Calculated properties

r²SCAN gives ScW2Mo8 [C2/m] a V/N of 16 Å³/atom.
r2SCAN+rVV10 gives C10H10AuN2O2S8 [#14] a mean atoms-in-molecules (AIM) basin volume for N of 10.1 Å³, a mean atoms-in-molecules (AIM) basin volume for H of 5.0 Å³, a mean atoms-in-molecules (AIM) basin volume for Au of 21.8 Å³, a mean atoms-in-molecules (AIM) basin volume for C of 8.4 Å³, a mean atoms-in-molecules (AIM) basin volume for O of 15.5 Å³ and a mean atoms-in-molecules (AIM) basin volume for S of 25.9 Å³.